Calculated properties

When Hf grain-boundary diffusion in fcc Cu along the Σ5 (310)[001] symmetric tilt boundary is calculated with RPBE (remark: the same calculation in r2SCAN missed its lab check), the relative energy of substitutional Hf, referenced to the most stable Hf state there is 0.00 eV, the substitutional hafnium–copper vacancy pair energy relative to the most stable hafnium state there is 0.66 eV and the energy of the Hf interstitial/interstitialcy relative to the lowest-energy Hf configuration there is 0.25 eV.